wurtzite AlN [P63mc], Sc on Al's site next to interstitial H, net spin 0 μB at charge +1 and 1 μB at charge 0, in a metastable form at charge 0 by r²SCAN (remark: one charge is never the lowest (negative U)) => mass-weighted atomic displacement between the relaxed +1 and 0 charge states 1.74 amu^½ Å, largest atomic displacement between the +1 and 0 charge states 0.19 Å
4H-silicon carbide, Cl–F defect pair (Cl_C–F_i), hexagonal C site, spin moment 1 μB in charge state +1 and 0 μB in charge state 0 by HISS => mass-weighted atomic displacement between the relaxed +1 and 0 charge states 0.98 amu^½ Å, largest atomic displacement between the +1 and 0 charge states 0.12 Å